HSE06 ΔSCF on r2SCAN geometries gives a Ga atom (neighbours O at 1.83, 1.84 and 1.85 Å; H at 1.52 Å; nearest metal Ga at 2.97 Å; 1.52 Å from the defect) at an O vacancy holding one H (charge -1; as H on metal; the missing O was bonded to 1 In, 2 Ga and 1 Zn; nearest metals Zn at 1.6 Å, In at 2.0 Å, Ga at 2.3 Å, In at 3.2 Å and Ga at 3.4 Å) in low-density amorphous InGaZnO4 (5.24 g/cm³) (remark: not checked against measurements; a learned potential made the glass; it may ionize in a larger cell; metals trap two of the electrons, and in HSE06 such forms are almost never as stable as charge +1; without the cell's charged background, about 0.2 eV higher per unit of positive charge) a ΔBE(Ga 2p) relative to the Ga mean in the defect-free film of -0.49 eV.